HSE12 run on Ti3GaO (space group Cmcm), Nb substituting for Ti (site 2 of 2), 1 in 18 finished: mean density of states in a window of roughly ±0.4 eV centred on EF = 0.396 states/eV per atom
r2SCAN+rVV10 run on Ag2Ba2NiO2Se2 (space group I4/mmm), Sb(Se), 1 in 8 finished: mean density of states in a window of roughly ±0.4 eV centred on EF = 0.249 states/eV per atom, degree of spin polarisation around EF = -34.42 %, maximum local spin moment = 1.573 μB
MGGAC run on HfPdZn2 (space group F-43m) finished: mean density of states in a window of roughly ±0.4 eV centred on EF = 0.387 states/eV per atom
r²SCAN run on Ga2NiSc6 (space group P-62m), neutral V(Sc) (14-fold site), 27-atom cell (remark: doubtful) finished: mean density of states in a window of roughly ±0.4 eV centred on EF = 0.832 states/eV per atom, degree of spin polarisation around EF = 28.26 %, total magnetic moment per cell = 5.375 μB
GGA-PBEsol run on N2SZr3 (space group P63/mmc), neutral V(S), 48-atom cell finished: mean density of states in a window of roughly ±0.4 eV centred on EF = 0.355 states/eV per atom
LDA run on AlZn3 (space group P4/mmm), Ag(Zn) (next to 4 Al and 8 Zn), 1 in 24 finished: mean density of states in a window of roughly ±0.4 eV centred on EF = 0.292 states/eV per atom
r2SCAN+SOC run on C6HfN2V4Zr3 (space group Pm) (remark: doubtful: the cells may differ in a second way, such as a distortion that only some of them made, so their differences needn't come from the stated change) finished: mean density of states in a window of roughly ±0.4 eV centred on EF = 0.400 states/eV per atom
r²SCAN run on SSb3Zr5 (space group P63/mcm), Mo(Sb), 1 in 12 finished: mean density of states in a window of roughly ±0.4 eV centred on EF = 0.565 states/eV per atom
HSE run on A15 AlV3, In(Al), 12.5% In finished: mean density of states in a window of roughly ±0.4 eV centred on EF = 0.946 states/eV per atom
GGA-PBEsol run on FeNi2Rh (space group I4/mmm) finished: mean density of states in a window of roughly ±0.4 eV centred on EF = 1.062 states/eV per atom, degree of spin polarisation around EF = -25.61 %, maximum local spin moment = 2.889 μB
r²SCAN run on Cu6LaNi6 (space group C2/m), Co(Ni) (12-fold site), 1 in 12 finished: mean density of states in a window of roughly ±0.4 eV centred on EF = 0.746 states/eV per atom, degree of spin polarisation around EF = -15.53 %, maximum local spin moment = 1.845 μB
r²SCAN run on AgIr3Sn4Sr2 (space group P-4m2), neutral V(Sn) (site 2 of 3), 30-atom cell finished: mean density of states in a window of roughly ±0.4 eV centred on EF = 0.586 states/eV per atom
r²SCAN run on L12-ordered CrPt3, Co(Cr), 1 in 8 (remark: doubtful) finished: mean density of states in a window of roughly ±0.4 eV centred on EF = 1.108 states/eV per atom, total magnetic moment per cell = 23.73 μB
GGA-PBEsol run on GeNb2 (space group I4/mcm) finished: mean density of states in a window of roughly ±0.4 eV centred on EF = 0.715 states/eV per atom
GGA-PBEsol run on NiCu5Al4 (space group Cm), neutral Cu vacancy (next to 6 Al, 4 Cu and 2 Ni), 30-atom cell finished: mean density of states in a window of roughly ±0.4 eV centred on EF = 0.334 states/eV per atom
rVV10 run on 1T-Te2Zr, Au(Zr), 1 in 9 finished: mean density of states in a window of roughly ±0.4 eV centred on EF = 0.383 states/eV per atom